Compound, Space group, Case, Functional, Work function Φ [eV]
LaY₄P₅, "Immm, orthorhombic", "(001) surface plane, film thickness 10.0 Å", DFT-HSE06, 3.8
TiIrPdCu, "F4̄3m, cubic", "(110) surface plane, film thickness 6.4 Å", rev-vdW-DF2, 4.9
MoP2, Cmc21, "(100) surface, 4.7 Å film", DFT-PBEsol, 4.4
GdPtP, -, "(112̄0) thin film, approx. thickness 10 Å, Y instead of the outermost Gd", DFT-r2SCAN, 4.0